Simulation summary

r2SCAN meta-GGA run on IrPd6Pt9P2 (C2/m) finished: mean atomic volume = 14.9 Å^3/atom
HSE06 hybrid DFT run on KAcSiTe4 (P2_1) finished: theoretical energy band gap = 1.99 eV
HSE06 hybrid DFT run on NaLiAl2Te4 (I-4) finished: theoretical energy band gap = 3.22 eV
a calculation of masses (PBEsol's bands fitted to HSE06's, with spin-orbit coupling) run on chalcopyrite ZnSiAs2 (I-42d), carriers: holes finished: average hole effective mass (HSE06) = 0.37 m_e, smallest principal hole effective mass (HSE06) = 0.28 m_e, largest principal hole effective mass (HSE06) = 0.44 m_e, hole density-of-states effective mass (HSE06) = 0.35 m_e, assured hole density-of-states effective mass (HSE06) = 0.35 m_e, hole Fermi surface complexity factor (HSE06) = 0.90
r2SCAN meta-GGA run on YTiGe (P4/nmm) finished: D_calc = 5.50 g/cc, signed distance to the hull of all other phases (positive above) = -52 meV/atom, cohesive energy of the solid = 5.04 eV atom⁻¹, D(EF) = 0.37 per eV per atom
r2SCAN meta-GGA run on CsRu2B2 (I4/mmm) finished: mean atomic volume = 20.7 Å^3/atom
r2SCAN+rVV10 run on PdPtAuH (I4mm) finished: magnetic moment = 0.00 μB/atom
r2SCAN+rVV10 run on KGe2SiP3 (Pmc2_1) finished: lowest zone-center optical phonon frequency = 46 cm^-1, top of the phonon spectrum at Γ with the LO–TO correction applied = 516 cm^-1